formula	space group	system	functional	remark	result
fourth transition state in the aqueous cleavage of the Si-N bond of Si(NH2)2F-NHSiH3 (a cluster model of silicon nitride) by HF	-	6 further explicit waters, etchant at 1 mol/L, associative path; at this point: 2 H transfers	B3LYP-D4/C-PCM	-	silicon–nitrogen separation along the bond to the leaving group 1.776 angstrom; magnitude of the imaginary vibrational frequency 722 cm⁻¹
bare (001) face of silicon in its (2×1) phase	-	reaction NH3(g) → NH2* + H* (dissociative adsorption) at facing atoms of two dimer rows (bare Si and bare Si), lateral cell size 2.36 nm²	transition-state theory on r2SCAN+rVV10	this method missed its lab check on barriers; the path was followed in a higher electronic state	log10(k_f/s⁻¹) at 1000 °C starting from the adsorbed pre-reaction complex 8.4
gas-phase ligand exchange between Ni(CH2CHCH2)2 and AlH3 to form NiH(CH2CHCH2) and AlH2(CH2CHCH2)	-	-	transition-state theory with Eckart tunneling on r2SCAN-D4//ωB97X-D3(BJ)	not checked against measurements; in ωB97M-V at 300 °C it's limited by the products' separation, so only an upper bound; overstated, as the saddle lies below the reactants; the pair may be trapped as a complex	log10 of the bimolecular rate constant in cm³/(molecule·s) at 100 °C (high-pressure limit) -24.4; log10 of the bimolecular rate constant in cm³/(molecule·s) at 200 °C (high-pressure limit) -20.6; log10 of the bimolecular rate constant in cm³/(molecule·s) at 300 °C (high-pressure limit) -18.2; log10 of the bimolecular rate constant in cm³/(molecule·s) at 400 °C (high-pressure limit) -16.4
monoclinic Ga2O3	-	interstitial H atom (H(i)), N_defect = 1e20 cm^-3, charge state +1, free-carrier scattering omitted	PBEsol (partly with r2SCAN force constants) + T-matrix and Boltzmann transport	the same calculation in r2SCAN missed its lab check on dopants that give free carriers; the defect's scattering is probably a little low; the longest shear waves are probably too slow; rough, as an atom is too loosely held to be harmonic	mean phonon relaxation rate due to defect scattering at 1 THz 0.15 ns⁻¹
bare Cu(111) surface	-	reaction iPrOH → C3H7O* + H* (by C-H scission; iPrOH = isopropanol), slab cell with a surface area of 0.88 nm²	optB88-vdW//r2SCAN+rVV10	r2SCAN+rVV10 missed its lab check on barriers; a structure isn't fully relaxed	E_a from the adsorbed state 1.40 eV; energy of the transition state with respect to the separated reactants 0.80 eV
hydroxylated α-Al2O3(0001) (15.3 bridging OH/nm²)	-	C atom (in C9H17N2Zr; bonded to H, 2 C and Zr; one of 5 alike) of the adsorbed product of the step O-H* + ZrCp(NMe2)3 → O-Zr(C5H5)(NMe2)2* + HNMe2, coverage = 0.73/nm2	r2SCAN ΔSCF on r2SCAN+rVV10 geometries	not checked against measurements; the product may have lower forms	core-level C 1s binding-energy shift (relative to C bonded to H, 2 C and Zr in gaseous ZrCp(NMe2)3) -1.58 eV; initial-state part of the C 1s shift (relative to C bonded to H, 2 C and Zr in gaseous ZrCp(NMe2)3) -0.79 eV; final-state (screening) part of the C 1s shift (relative to C bonded to H, 2 C and Zr in gaseous ZrCp(NMe2)3) -0.79 eV
S substituting for Si at the (131) twin boundary in C54 TiSi2	-	one solute atom per 0.73 nm², with a the shortest axis and c the longest	PBEsol	not checked against measurements	ΔW_sep per solute atom (Rice-Wang), solute at the most stable site of either fracture surface, negative for embrittlement -0.66 eV
reaction H2O + GeH(OH)(GeH3)2 → GeH4 + GeH(OH)2(GeH3) in aqueous solution	-	undissociated solutes at 1 mol L⁻¹ in pure water, no explicit solvent molecules	ωB97M-V/SMD//B3LYP-D4	checked against only a few measurements	ΔG_rxn at 25 °C -18.9 kJ mol⁻¹; electronic energy difference ΔE_el (products minus reactants) -0.6 kJ mol⁻¹
Si4O5N2 on (001) silicon	-	Si dangling bond (backed by three Si, a centre of the Pb family) near the interface, 0.9 Å into the Si from interface 1, total charge 0, reaction: Si• + HF → Si-F + H	HISS	one path at one site in one model; the released atom ends up bonded, not free; an end point may not be fully relaxed; the path dips below its start; not checked against measurements	energy of reaction (final minus initial state) -0.58 eV
molecule of H2 occupying an interstice in an amorphous oxide of In and Zn in the atomic ratio 1:2	-	-	r2SCAN	a learned potential made the glass; not checked against measurements	site-to-site standard deviation of the lowest barrier for splitting H2 into one metal-bonded hydrogen and a hydroxyl group in a single hop (sites beside voids, charge 0) 0.10 eV; site-to-site standard deviation of the lowest activation energy for a single H2 hop (sites beside voids, charge 0) 0.25 eV
TaN(100) (cubic, clean, distorted)	-	F atom (bonded to Mo; 2.1 Å above the adsorbate-free surface's top heavy atom) of intact adsorbed MoF6, coverage = 0.65/nm2	r2SCAN ΔSCF on r2SCAN+rVV10 geometries	not checked against measurements; the thin slab distorts; the surface is metastable, as it has a lower form; the slab is probably too thin, so it may be 0.4 eV off; at best metastable, as a reacted form is lower	F 1s core-electron binding energy shift (ΔCEBE) relative to F bound to Mo in an isolated MoF6 molecule once the adsorbate-free substrate's work function is added -6.47 eV; F 1s initial-state shift vs. Mo-bound F in MoF6(g), adsorbate-free surface work function added -4.04 eV; core-hole screening part of the F 1s CLS relative to F bonded to Mo in an isolated MoF6 molecule, with the pre-adsorption surface work function added to the binding energy -2.43 eV
HBr adsorbed on amorphous InGaZnO4 with 6.9 OH per nm²	-	coverage 0.86 per nm², intact	r2SCAN+rVV10	one small patch, and a learned potential made the glass; the surface is metastable, as it has a lower form; at best metastable, as a reacted form is lower in r2SCAN+rVV10	energy cost of deforming the surface to its adsorbed geometry 0.08 eV; adsorbate deformation energy 0.05 eV; adsorbate-surface interaction energy relative to the deformed fragments -0.60 eV; nonlocal dispersion contribution to the adsorption energy -0.17 eV; ΔZPE of adsorption 0.04 eV; highest normal-mode wavenumber of the adsorbate in the harmonic approximation 1854 cm⁻¹
interstitial hydrogen in amorphous indium gallium zinc oxide (In:Ga:Zn = 5:1:3)	-	total charge -1, r(H–Zn) = 1.63 Å, r(H–In) = 2.00 Å, r(H···O) = 2.54 Å to the nearest O	r2SCAN	a learned potential made the glass; this method's wavenumbers just missed their lab check	highest harmonic vibrational frequency of H 1511 cm⁻¹; Bader charge of H -0.44 e
gas-phase dissociative ionization e⁻ + Hf(OMe)4(NCMe) → Hf(OMe)3(NCMe)⁺ + OCH3 + 2 e⁻	-	NCMe: acetonitrile	r2SCAN-D4//ωB97X-D3(BJ)	not checked against measurements	thermochemical threshold at 0 K 8.66 eV
Al2Cu	I4/mcm, #140	V_Al–N complex, N neighboring 4 Al, incl. Al vacancy formation, μ_N from N2(g), μ_Al from pure Al	PBEsol on rescaled r2SCAN geometries	not checked against measurements	solution energy without ZPE correction -0.01 eV; impurity solution energy after r2SCAN zero-point correction 0.02 eV
gas-phase reaction PH2(OiPr) → PH3 + Me2CO	-	-	transition-state theory on ωB97M(2)//PBE0-D3(BJ)	not checked against measurements	log10 of the high-pressure-limit rate constant in s⁻¹ at 200 °C -21.4; log10 of the high-pressure-limit rate constant in s⁻¹ at 300 °C -15.3; log10 of the high-pressure-limit rate constant in s⁻¹ at 400 °C -11.1